Simulation summary

Bi2Fe4O9 in Pbam, no. 55, gap: own, wavelength: 700, thickness: 200
functional: r2SCAN+U with independent particles and r2SCAN+U's gap, at 700 nm
refractive index at 700 nm (for photon energies below the direct gap): 2.42
birefringence Δn at 700 nm for a photon energy below the direct gap: 0.068